DFT results

Crystal  Symmetry  System  Functional  Remark  Result
Ge4Se3S  P-1  interstitial Mg, an ordered alloy  r2SCAN+rVV10  -  Bader charge of the Mg atom in charge state +2 1.66 e
adsorbate-free MgO(100)  -  top Mg atom (originally bonded to 5 O) carrying 2 Cl and 2 PEt3 (the surface has 2 H on its O atoms), 1.41 nm^2 surface supercell  r2SCAN+rVV10  a state may be metastable; crowded by its periodic images  Mg Bader charge 1.71 e; Q_Bader(ligands, total) -1.84 e; outward atomic displacement of Mg 2.28 Å; smallest bond length linking the magnesium atom to the surface 1.97 Å; number of bonds anchoring the magnesium atom to the surface that remain 1
ordered In₀.₅Al₀.₅P  P-4m2  Mg in an interstitial position  DFT-r2SCAN  the guest may have taken a host atom's site  Bader charge of the Mg atom in charge state 0 1.60 e
MgF₂(110) slab  -  top Mg atom (originally bonded to 5 F) carrying 2 tfac (the surface has 2 F fewer; tfac = trifluoroacetylacetonate), 1.58 nm^2 surface supercell  r2SCAN+rVV10  a state may be metastable  Mg Bader charge 1.79 e; Q_Bader(ligands, total) -1.77 e; outward atomic displacement of Mg 0.26 Å; smallest bond length linking the magnesium atom to the surface 1.93 Å; number of bonds anchoring the magnesium atom to the surface that remain 4